[DFT-PBEsol] Na2ZnSiTe4 (I-4): effective mass of electrons = 1.40 m₀
[MS-B86bl] TiNi2Al (I4/mmm): near-Fermi-level density of states (DOS, window half-width ≈ 0.4 eV) = 0.739 states/eV per atom
[DFT-PBEsol] wurtzite beryllia (P6_3mc), [11-20] axis strained uniaxially by +1%: E_strain = 0.706 meV per atom, σ (uniaxial, tension positive) = 3.801 GPa
[DFT-HSE06] Ba3HfZr2O9 (P-3m1): computed energy band gap = 4.85 eV